- TiSi2 (space group No. 153), As_Ti, site fraction 1/9: r²SCAN substitution energy 4.27 eV
- MgTe (space group No. 166), two-dimensional structure, 3L: HSE06+D3 theoretical VBM–CBM gap 3.16 eV [measured: bulk MgTe (phase not stated): band gap 3.6 eV]
- BaSr2CaSb2O (space group I4mm), (100) surface, 4.9 Å film: HSE theoretical smallest direct gap 1.211 eV
- Sn3Se4 (space group No. 166): r2SCAN+rVV10 a-axis lattice constant 4.040 angstrom, unit-cell edge length c 39.27 angstrom, volumetric mass density 6.030 g/cm^3, ⟨dNN⟩ 2.800 angstrom, average layer-to-layer distance 13.09 angstrom
- Ba2CN2Br2 (space group C2/m): r²SCAN a-axis lattice constant 10.37 angstrom, lattice parameter b 4.684 angstrom, unit-cell edge length c 7.781 angstrom
- La2CrAl3 (space group No. 194), W_Cr, site fraction 1/6: GGA-PBEsol density of electronic states g(E) within roughly 0.4 eV on either side of the Fermi level 0.709 states/eV per atom, near-EF spin polarization -14.14 %, net spin magnetization integrated over the cell 12.63 μ_B, maximum atom-resolved spin moment 2.969 μ_B
- Ga4NP2As (space group No. 8), Te_P (site 2 of 2), site fraction 1/8: MACE-MPA-0 (machine-learned potential) substitution energy 0.56 eV
- CaSc2In3 (space group P4/mmm), Ba substituting for Ca, 1 in 4: r²SCAN density of electronic states g(E) within roughly 0.4 eV on either side of the Fermi level 0.650 states/eV per atom
- RuPt4NiGe4 (space group No. 38), neutral Va_Ge (next to 2 Ni, 4 Pt and 2 Ru), 30-atom supercell, elemental reference states: r²SCAN defect formation enthalpy ΔHf 1.98 eV
- Ti2RhNiSb2 (space group No. 160): GGA-PBEsol theoretical VBM–CBM gap 0.00 eV
- anatase (TiO2), (101) surface, 7.0 Å slab: r²SCAN surface formation energy 0.60 J/m2 [measured: TiO2 (anatase, I41/amd): mean surface energy 0.74 J/m² (anhydrous surface)]
- ScGeSe (space group No. 129), neutral Va_Se, simulation box of 24 atoms: r²SCAN average outward movement of the atoms coordinating the defect site 0.163 angstrom, maximum change in position of a host atom 0.184 angstrom
- Pd3Ag2Sn (space group No. 65): PET-OMat-S (machine-learned potential) formation enthalpy -0.30 eV per atom
- RbKBi2O4 (space group No. 5), (100) surface, 9.8 Å slab: HISS+SOC (remark: doubtful: it includes the strain energy of another functional's geometry) surface formation energy 0.40 J/m2
- PdAu4Ag4 (space group I4/mmm), (100) surface, 8.6 Å film: MS0 (remark: doubtful) density of electronic states g(E) within roughly 0.2 eV on either side of the Fermi level 0.362 states/eV per atom
- TlCrO2Cl2 (space group No. 25), two-dimensional structure, 2L: r2SCAN+rVV10 (remark: doubtful) conduction band minimum below the vacuum level 6.35 eV